r2SCAN+rVV10 run on O1 Se1 W1 (P21/m, monoclinic) finished: magnetization M = 0.00 Bohr magnetons per atom